Calculated properties

r2SCAN on HSE06 geometries gives a substitutional Mg impurity at the Si site next to a substitutional N impurity at the C site in 4H-CSi (#186) (4H polytype, charge +1, spin 1, on the hexagonal site of C and the quasi-cubic site of Si, about Cs symmetry, nucleus: C with 4 Si at 1.88 to 1.90 Å, 2.9 Å from the atom with the most spin, mean of 2 alike) a net spin on the atom (in its Voronoi cell) of 0.060 electrons.

r2SCAN on HSE06 geometries predicts that a substitutional Ga impurity next to a Ni interstitial in diamond cubic Si (charge 0, spin 1/2, about Cs symmetry, nucleus: Si with 1 Ni at 2.33 Å, 3 Si at 2.34 to 2.37 Å and 1 Ga at 2.55 Å, 2.33 Å from the atom with the most spin, mean of 2 alike) has a net spin on the atom (in its Voronoi cell) of 0.075 electrons.

PBEsol on HSE06 geometries predicts that a substitutional Lu impurity at the Hf site next to a substitutional Nb impurity at the Hf site in m-HfO2 (charge +1, spin 1/2, about C1 symmetry, nucleus: Hf with 7 O at 2.03 to 2.29 Å, 2.14 Å from the atom with the most spin) has a net spin on the atom (in its Voronoi cell) of -0.010 electrons.

r2SCAN on HSE06 geometries predicts that a substitutional F impurity at the O site next to a substitutional N impurity at the O site in ordered Hf0.5Zr0.5O2 (#7) (polar orthorhombic phase, Hf and Zr in alternate (001) planes, charge +1, spin 1/2, on the O site with 1 Hf and 2 Zr at a mean 2.11 Å and the O site with 2 Hf and 1 Zr at a mean 2.11 Å, about C1 symmetry, nucleus: Hf with 5 O at 2.04 to 2.20 Å, 1 N at 2.17 Å and 1 F at 2.31 Å, 2.17 Å from the atom with the most spin) (remark: this charge is never the stable one) has a net spin on the atom (in its Voronoi cell) of -0.009 electrons.

r2SCAN on HSE06 geometries predicts that a substitutional Tc impurity at the Si site in β-N4Si3 (#176) (charge 0, spin 1/2, about Cs symmetry, nucleus: Si with 4 N at 1.70 to 1.74 Å, 3.01 Å from the atom with the most spin, mean of 2 alike) has a net spin on the atom (in its Voronoi cell) of 0.005 electrons.

HSE06 gives a substitutional Y impurity in α-Ge (at the measured lattice, charge 0, spin 1/2, about C3v symmetry, nucleus: Ge with 3 Ge at 2.51 to 2.52 Å and 1 Y at 3.58 Å, with the most spin) (remark: this charge is never the stable one; probably depends on the cell's size; sensitive to the k-mesh) a net spin on the atom (in its Voronoi cell) of 0.178 electrons, a net s spin on the atom (in its PAW sphere) of 0.059 electrons, a net p spin on the atom (in its PAW sphere) of 0.069 electrons and a net d spin on the atom (in its PAW sphere) of -0.001 electrons.